Computed values

Within MACE-MPA-0+D3(BJ) (machine-learned potential), CdHgZn4Se6 in P3m1 is found to have a single-crystal elastic constant C44 of 13.86 GPa, a Hill-averaged Poisson ratio of 0.359, a longitudinal sound velocity vl (polycrystalline) of 3.765 km s⁻¹, a polycrystalline transverse sound velocity of 1.764 km s⁻¹ and a θD from elastic constants of 202.6 K.
Within MACE-MPA-0 (machine-learned potential), NdMgPO in R3̄m, #166 is found to have a single-crystal elastic constant C44 of 61.98 GPa, a Hill-averaged Poisson ratio of 0.259, a longitudinal sound velocity vl (polycrystalline) of 5.748 km s⁻¹, a polycrystalline transverse sound velocity of 3.279 km s⁻¹ and a θD from elastic constants of 407.7 K.
Within PET-OMat-S (machine-learned potential), NiAuIn₄ in P4/mmm, #123 is found to have a single-crystal elastic constant C44 of 28.68 GPa, a Hill-averaged Poisson ratio of 0.305, a longitudinal sound velocity vl (polycrystalline) of 3.286 km s⁻¹, a polycrystalline transverse sound velocity of 1.740 km s⁻¹ and a θD from elastic constants of 205.6 K.
Cs2La2TeSe3 in P3m1 was studied in SevenNet-l3i5 (machine-learned potential), where its single-crystal elastic constant C44 equals 12.20 GPa, its Hill-averaged Poisson ratio equals 0.290, its longitudinal sound velocity vl (polycrystalline) equals 2.973 km s⁻¹, its polycrystalline transverse sound velocity equals 1.618 km s⁻¹ and its θD from elastic constants equals 158.8 K.
Within MACE-MPA-0 (machine-learned potential), YRu₂GeP in I4mm, #107 is found to have a single-crystal elastic constant C44 of 49.05 GPa, a Hill-averaged Poisson ratio of 0.303, a longitudinal sound velocity vl (polycrystalline) of 5.401 km s⁻¹, a polycrystalline transverse sound velocity of 2.872 km s⁻¹ and a θD from elastic constants of 373.0 K.
Mg₂Hg₂S₃Te in R3m, #160 was studied in MACE-MPA-0+D3(BJ) (machine-learned potential), where its single-crystal elastic constant C44 equals 9.47 GPa, its Hill-averaged Poisson ratio equals 0.377, its longitudinal sound velocity vl (polycrystalline) equals 3.514 km s⁻¹, its polycrystalline transverse sound velocity equals 1.564 km s⁻¹ and its θD from elastic constants equals 175.4 K.
Within Stillinger-Weber (force field), Cd₆TeS₅ in P31m, #157 is found to have a single-crystal elastic constant C44 of 34.05 GPa, a Hill-averaged Poisson ratio of 0.238, a longitudinal sound velocity vl (polycrystalline) of 4.572 km s⁻¹, a polycrystalline transverse sound velocity of 2.680 km s⁻¹ and a θD from elastic constants of 297.9 K.
LaZn₃Al in I4mm, #107 was studied in PET-OMat-S (machine-learned potential), where its single-crystal elastic constant C44 equals 42.14 GPa, its Hill-averaged Poisson ratio equals 0.280, its longitudinal sound velocity vl (polycrystalline) equals 4.347 km s⁻¹, its polycrystalline transverse sound velocity equals 2.402 km s⁻¹ and its θD from elastic constants equals 292.9 K.
Ba₂OsBiO₆ in R3̄, #148 was studied in MACE-MPA-0 (machine-learned potential) (remark: doubtful: the cell is unstable against strain in DFT), where its single-crystal elastic constant C44 equals 38.26 GPa, its Hill-averaged Poisson ratio equals 0.406, its longitudinal sound velocity vl (polycrystalline) equals 4.518 km s⁻¹, its polycrystalline transverse sound velocity equals 1.795 km s⁻¹ and its θD from elastic constants equals 240.9 K.
Within GFN1-xTB (tight binding), GeSi11 in P31m is found to have a single-crystal elastic constant C44 of 33.75 GPa, a Hill-averaged Poisson ratio of 0.275, a Vickers hardness (empirical model) of 6.536 GPa, a longitudinal sound velocity vl (polycrystalline) of 7.661 km s⁻¹, a polycrystalline transverse sound velocity of 4.268 km s⁻¹ and a θD from elastic constants of 503.3 K.
Within PET-OMat-S (machine-learned potential), ordered Si₀.₅Sn₀.₅ in P6₃mc, #186 is found to have a single-crystal elastic constant C44 of 30.52 GPa, a Hill-averaged Poisson ratio of 0.225, a Vickers hardness (empirical model) of 5.275 GPa, a longitudinal sound velocity vl (polycrystalline) of 4.754 km s⁻¹, a polycrystalline transverse sound velocity of 2.832 km s⁻¹ and a θD from elastic constants of 307.4 K.
Within MACE-MPA-0 (machine-learned potential), Sc₂In₃YSb₆ in P3m1, #156 is found to have a single-crystal elastic constant C44 of 25.59 GPa, a Hill-averaged Poisson ratio of 0.323, a longitudinal sound velocity vl (polycrystalline) of 3.548 km s⁻¹, a polycrystalline transverse sound velocity of 1.813 km s⁻¹ and a θD from elastic constants of 199.2 K.
YGa₂Sb in P4/mmm, #123 was studied in SevenNet-l3i5 (machine-learned potential), where its single-crystal elastic constant C44 equals 13.75 GPa, its Hill-averaged Poisson ratio equals 0.401, its longitudinal sound velocity vl (polycrystalline) equals 3.360 km s⁻¹, its polycrystalline transverse sound velocity equals 1.368 km s⁻¹ and its θD from elastic constants equals 162.7 K.
Mg₃Zn₂STe₄ in R3m, #160 was studied in PET-OMAD-S (machine-learned potential), where its single-crystal elastic constant C44 equals 11.75 GPa, its Hill-averaged Poisson ratio equals 0.348, its longitudinal sound velocity vl (polycrystalline) equals 3.743 km s⁻¹, its polycrystalline transverse sound velocity equals 1.808 km s⁻¹ and its θD from elastic constants equals 196.9 K.
Sr₃Tl in P4/mmm, #123 (in the Sr₃Al lattice) was studied in PET-OMat-S (machine-learned potential), where its single-crystal elastic constant C44 equals 11.72 GPa, its Hill-averaged Poisson ratio equals 0.234, its longitudinal sound velocity vl (polycrystalline) equals 2.659 km s⁻¹, its polycrystalline transverse sound velocity equals 1.566 km s⁻¹ and its θD from elastic constants equals 148.1 K.
Zn4MnSe4Te in I-4 was studied in PET-OMat-S (machine-learned potential), where its single-crystal elastic constant C44 equals 29.30 GPa, its Hill-averaged Poisson ratio equals 0.318, its longitudinal sound velocity vl (polycrystalline) equals 3.981 km s⁻¹, its polycrystalline transverse sound velocity equals 2.056 km s⁻¹ and its θD from elastic constants equals 234.1 K.